amorphous Si$_{0.35}$Hf$_{0.34}$La$_{0.31}$O$_{1.144}$N$_{0.467}$ was studied in r²SCAN+rVV10 (remark: a learned potential made the glass), where its harmonic heat capacity (500 K) equals 0.405 J/(g K) and its harmonic heat capacity (600 K) equals 0.422 J/(g K).
Within r²SCAN+rVV10, amorphous Hf51Al29Ta20 oxide (remark: a learned potential made the glass) is found to have a harmonic heat capacity (500 K) of 0.387 J/(g K) and a harmonic heat capacity (600 K) of 0.402 J/(g K).
Within r2SCAN meta-GGA, amorphous W$_{50}$Mo$_{31}$Si$_{19}$ (remark: a learned potential made the glass) is found to have a harmonic heat capacity (500 K) of 0.191 J/(g K) and a harmonic heat capacity (600 K) of 0.192 J/(g K).
Within r²SCAN+rVV10, amorphous 46.7In$_2$O$_3$·20Al$_2$O$_3$·33.3ZnO (remark: a learned potential made the glass) is found to have a harmonic heat capacity (100 K) of 0.183 J/(g K), a harmonic heat capacity (150 K) of 0.271 J/(g K), a harmonic heat capacity (200 K) of 0.340 J/(g K), a harmonic heat capacity (250 K) of 0.391 J/(g K), a harmonic heat capacity (300 K) of 0.429 J/(g K) and a harmonic heat capacity (400 K) of 0.477 J/(g K).